Calculations on the aqueous cleavage of the Si-O bond of Si(OSiH3)2F-OSiH3 (a cluster model of SiO2) by water (3 further explicit waters, in pure water, associative path) with ωB97M-V/SMD//B3LYP-D4 (remark: this method missed its lab check) yield a G(INT4, adduct) − G(separated reactants) at 25 °C of 51.3 kJ/mol.
With ωB97M-V/C-PCM//B3LYP-D4, we obtain for the SiF$_3$-NHSiH$_3$ + H$_3$PO$_4$ reaction in water (Si–N bond breaking, silicon nitride cluster model) (associative pathway, 4 additional explicit waters, etchant concentration 1 mol/L) (remark: this method missed its lab check) a G(INT4, adduct) − G(separated reactants) at 25 °C of -26.4 kJ/mol, a Gibbs energy change from the separated reactants to the fifth transition state (Si–N bond rupture) at 25 °C of 18.0 kJ/mol and a G$_{rel}$ of the product complex (25 °C, reference: infinitely separated reactants) of -42.9 kJ/mol.